Simulation summary

r2SCAN+rVV10 gives a free-standing (-101) slab of monoclinic (P21/c) Hf0.5Zr0.5O2 with 8 cation layers (hafnium planes alternating with zirconium planes, each surface carrying 1 NH in place of 1 O per 35 Å² cell) (remark: not checked against measurements) an ECoN in cation layer 1 from the surface (mean of both sides) of 5.2, an ECoN in cation layer 2 from the surface (mean of both sides) of 6.85, an ECoN in cation layer 3 from the surface (mean of both sides) of 6.7 and an ECoN in cation layer 4 from the surface (mean of both sides) of 6.8. r2SCAN+rVV10 gives a freestanding (111)-oriented ZrO2 thin film 8 cation layers thick, cut from the ferroelectric orthorhombic Pca2_1 phase (polar axis [001], adsorbed species: OH⁻ (positive face) and H⁺ (negative face), 1 each per 46 Å²) (remark: not checked against measurements) an ECoN in cation layer 1 (numbered from the positive face of the polarization) of 6.0, an ECoN in cation layer 2 (numbered from the positive face of the polarization) of 6.7, an ECoN in cation layer 3 (numbered from the positive face of the polarization) of 6.8, an ECoN in cation layer 4 (numbered from the positive face of the polarization) of 6.8, an ECoN in cation layer 5 (numbered from the positive face of the polarization) of 6.8 and an ECoN in cation layer 6 (numbered from the positive face of the polarization) of 6.8.